Computed values

VTa2C2 (R-3m, no. 166), (11-20) face, 7.7 Å film | HISS+SOC | density of states N(E) averaged over approximately E_F ± 0.2 eV: 0.349 states/eV per atom
Y6BS5 (C2/m), (010) surface, 11.6 Å film | r2SCAN meta-GGA | calculated electronic band gap: 0.00 eV